{"compound": "Pd3As2S8", "space_group": "P-3m1", "method": "r2SCAN+rVV10", "mean Bader charge (Pd) [e]": 0.40, "mean Bader charge (As) [e]": 1.15, "mean Bader charge (S) [e]": -0.44}
{"compound": "Ca5 Cd1 Pb3", "space_group": "P6₃/mcm", "method": "r2SCAN", "mean Bader charge (Ca) [e]": 1.32, "mean Bader charge (Cd) [e]": -0.71, "mean Bader charge (Pb) [e]": -1.97}
{"compound": "Lu2 O5 Ti1", "space_group": "Cmcm", "method": "r2SCAN", "mean Bader charge (Lu) [e]": 2.19, "mean Bader charge (Ti) [e]": 2.35, "mean Bader charge (O) [e]": -1.35}
{"compound": "C₂₂H₁₈", "space_group": "P1̄", "method": "r2SCAN+rVV10", "mean Bader charge (C) [e]": -0.03, "mean Bader charge (H) [e]": 0.03}
{"compound": "Ba2LaReO6", "space_group": "Fm-3m", "method": "r2SCAN", "mean Bader charge (Ba) [e]": 1.59, "mean Bader charge (La) [e]": 2.04, "mean Bader charge (Re) [e]": 2.59, "mean Bader charge (O) [e]": -1.30}
{"compound": "As1 Ba3 P1", "space_group": "P2₁/c", "method": "r2SCAN+rVV10", "mean Bader charge (Ba) [e]": 1.26, "mean Bader charge (As) [e]": -1.85, "mean Bader charge (P) [e]": -1.92}
{"compound": "F4 Mg1 Na2", "space_group": "Pbam", "method": "r2SCAN", "mean Bader charge (Na) [e]": 0.90, "mean Bader charge (Mg) [e]": 1.79, "mean Bader charge (F) [e]": -0.90}
{"compound": "Ru2TaAl", "space_group": "P4/mmm", "method": "r2SCAN", "mean Bader charge (Ru) [e]": -1.66, "mean Bader charge (Ta) [e]": 1.37, "mean Bader charge (Al) [e]": 1.95}
{"compound": "Ba1 Zn1", "space_group": "Pm3̄m", "method": "r2SCAN", "mean Bader charge (Ba) [e]": 1.04, "mean Bader charge (Zn) [e]": -1.04}
{"compound": "Ba1 Ge1 N2", "space_group": "Cmce", "method": "r2SCAN", "mean Bader charge (Ba) [e]": 1.48, "mean Bader charge (Ge) [e]": 1.95, "mean Bader charge (N) [e]": -1.72}
{"compound": "Au5 Ca2 Si3", "space_group": "Cmc2₁", "method": "r2SCAN", "mean Bader charge (Ca) [e]": 1.43, "mean Bader charge (Au) [e]": -0.83, "mean Bader charge (Si) [e]": 0.43}
{"compound": "C2H5KN3O3PS2", "space_group": "P-1", "method": "r2SCAN+rVV10", "mean Bader charge (K) [e]": 0.87, "mean Bader charge (C) [e]": 2.00, "mean Bader charge (P) [e]": 2.75, "mean Bader charge (O) [e]": -1.26, "mean Bader charge (N) [e]": -1.53, "mean Bader charge (H) [e]": 0.56}
{"compound": "Be1 Cs1 N3 U1", "space_group": "P2₁/m", "method": "r2SCAN", "mean Bader charge (Cs) [e]": 0.80, "mean Bader charge (Be) [e]": 1.71, "mean Bader charge (U) [e]": 2.52, "mean Bader charge (N) [e]": -1.68}
{"compound": "Cs2 S4 W1", "space_group": "P2₁/m", "method": "r2SCAN+rVV10", "mean Bader charge (Cs) [e]": 0.83, "mean Bader charge (W) [e]": 1.82, "mean Bader charge (S) [e]": -0.87}
{"compound": "Y4Bi2AsSe", "space_group": "P2/m", "method": "r2SCAN+rVV10", "mean Bader charge (Y) [e]": 1.73, "mean Bader charge (Bi) [e]": -1.70, "mean Bader charge (As) [e]": -1.95, "mean Bader charge (Se) [e]": -1.56}
{"compound": "C6H6N2O8U", "space_group": "Pc", "method": "r2SCAN+rVV10", "mean Bader charge (U) [e]": 3.09, "mean Bader charge (C) [e]": 0.99, "mean Bader charge (O) [e]": -1.16, "mean Bader charge (N) [e]": -1.30, "mean Bader charge (H) [e]": 0.48}
{"compound": "C₁₀H₈Br₂N₂Pd", "space_group": "C2/c", "method": "r2SCAN+rVV10", "mean Bader charge (N) [e]": -1.26, "mean Bader charge (H) [e]": 0.11, "mean Bader charge (Pd) [e]": 0.65, "mean Bader charge (C) [e]": 0.19, "mean Bader charge (Br) [e]": -0.48}
{"compound": "Ti4Ni15Cu", "space_group": "P4/mmm", "method": "r2SCAN", "mean Bader charge (Ti) [e]": 1.45, "mean Bader charge (Ni) [e]": -0.39, "mean Bader charge (Cu) [e]": 0.02}
{"compound": "Ba1 Ga3 Pd1", "space_group": "I4mm", "method": "r2SCAN", "mean Bader charge (Ba) [e]": 1.23, "mean Bader charge (Pd) [e]": -0.91, "mean Bader charge (Ga) [e]": -0.11}
{"compound": "Ga8 Sr3", "space_group": "Immm", "method": "r2SCAN", "mean Bader charge (Sr) [e]": 1.38, "mean Bader charge (Ga) [e]": -0.52}
{"compound": "L12 TiRh₃", "method": "r2SCAN", "mean Bader charge (Ti) [e]": 1.56, "mean Bader charge (Rh) [e]": -0.52}
{"compound": "Ba1 S2 Se1", "space_group": "P4̄2₁m", "method": "r2SCAN+rVV10", "mean Bader charge (Ba) [e]": 1.48, "mean Bader charge (Se) [e]": 0.08, "mean Bader charge (S) [e]": -0.78}
{"compound": "Al12 Ru4 U3", "space_group": "P6₃/mmc", "method": "r2SCAN", "mean Bader charge (U) [e]": 1.09, "mean Bader charge (Ru) [e]": -4.31, "mean Bader charge (Al) [e]": 1.16}
{"compound": "La1 O6 Pa1 Sr2", "space_group": "P2₁/c", "method": "r2SCAN", "mean Bader charge (Sr) [e]": 1.61, "mean Bader charge (La) [e]": 2.12, "mean Bader charge (Pa) [e]": 2.89, "mean Bader charge (O) [e]": -1.37}